DFT results

formula & case & functional & remark & calculated ΔE$_g$ (undoped host, same electron density, jellium background) [eV] & optical bandgap increase of the undoped host with as many excess electrons in a homogeneous neutralizing background [eV] & m*$_e$,opt of the undoped host at matched carrier density with jellium compensation [mₑ] & unscreened Drude plasma energy with the dopants replaced by jellium at the same free-electron density [eV] \\
\hline
MgZnO$_2$(Pmc21):In_Zn 12.5%, 2.6×10²¹ cm⁻³ & chemically ordered alloy, periodic neutral impurities, r2SCAN lattice of the undoped host, spin-orbit coupling neglected & TASK on r2SCAN geometries & the same calculation in HSE06 missed its lab check & -0.184 & 1.350 & 0.593 & 2.48 \\